Simulation summary

tetragonal FeNi12Ge3 (space group P4/mmm, no. 123) was studied in r²SCAN, where its distance between the nearest iron and nickel atoms equals 2.47 Å, its Ni–Ni nearest-neighbor distance equals 2.47 Å and its distance between the nearest nickel and germanium atoms equals 2.50 Å.